Simulation summary

* ordered HfSn0.5Ge0.5O4 [Pm]: SCAN (remark: doubtful: it includes the strain energy of another functional's geometry) E_mix (ref. HfSnO4 and HfGeO4, both P21/m) 44.13 meV per atom